First-principles data

VASP (RPBE) predicts that Os(0001), 250 °C, 100 Pa (remark: counted from water less hydrogen) has a ΔE(O*) of 0.07 eV.